Within DFT (r2SCAN), an O vacancy near the interfaces of Hf0.5Zr0.5O2 over SiO2 on Si(001) (1.0 Å into amorphous SiO2 from interface 4, the lower (001) face of Si against SiO2, site bonded to 2 Si) (remark: one site in one model; a metastable level in HSE06; not converged with the cell's size; the same calculation in HSE06 missed its lab check) is found to have a (+2/+1) charge transition level above the Si VBM of 0.38 eV.
Cu_{Zn}-Ga_{Zn} in wurtzite ZnO [P63mc] (charge +1, spin 1/2, about C1 symmetry, nucleus: O with 1 Cu at 1.92 Å and 3 Zn at 1.95 to 2.00 Å, 1.92 Å from the atom with the most spin) was studied in hybrid DFT (HSE06), where its smallest-magnitude principal value of the ¹⁷O hyperfine tensor equals -3.76 MHz, its ¹⁷O A-tensor eigenvalue of intermediate magnitude equals -4.39 MHz, its ¹⁷O principal hyperfine coupling constant (largest in magnitude) equals -32.8 MHz and its core contribution to the ¹⁷O Fermi contact term equals 7.38 MHz.
The reaction In-O + NH3 → In-NH2 + H-O of one molecule with one In-O bond in a-InGaZnO4 (lowest of all such bonds tested) was studied in r2SCAN on r2SCAN+rVV10 geometries (remark: the same calculation in r2SCAN+rVV10 missed its lab check on reaction energies; a learned potential made the glass; the search is unsure in glasses with a metal; the attacked bond doesn't fully break; includes a lasting rearrangement of the glass), where its reaction energy ΔE referenced to the isolated molecule and the bare glass, negative if favorable equals 0.16 eV.
Within harmonic transition-state theory on rev-vdW-DF2, CH3CH(CH2)NC(CH3)NC(CH3)CH3_ads → CH3C(CH3)NC(CH3)NCH(CH2)CH2_ads + H_ads on aluminum-terminated NiAl(100) (remark: this method missed its lab check on barriers) is found to have a log10 of the forward rate constant in s⁻¹ at 200 °C of 2.2, a log10 of the forward rate constant in s⁻¹ at 300 °C of 4.0, a log10 of the forward rate constant in s⁻¹ at 400 °C of 5.3 and a log10(k_rev/s⁻¹) at 300 °C, per site at unit coverages of -1.8.